- bare W(110) slab, reaction Hf(NMe2)4 → Hf(NMe2)3* + NMe2* (Hf(NMe2)4 = tetrakis(dimethylamido)hafnium) at a full inhibitor layer of chlorotrimethylsilane (bound by SiMe3Cl → SiC3H9* + Cl*; 2.0 per nm²), lateral cell area 1.48 nm², under 10 Pa of gas: transition-state theory on optB88-vdW//r²SCAN+rVV10 (remark: not checked against measurements; a product has no bond to the surface, and might desorb; from a constrained structure, not a true saddle; the inhibitors move aside, over an unknown barrier; the product can fall back, so it assumes a further step that takes 1 s; with estimated vibrations) log10 of the site-normalized net reaction rate in s⁻¹ at 150 °C, with competing channels neglected -4.8, log10 of the site-normalized net reaction rate in s⁻¹ at 250 °C, with competing channels neglected -6.5, log10 of the site-normalized net reaction rate in s⁻¹ at 350 °C, with competing channels neglected -8.6